{"formula": "Sr₂MgIrO₆", "sg": "#87", "xc": "r²SCAN", "calculated bandgap [eV]": 0.36}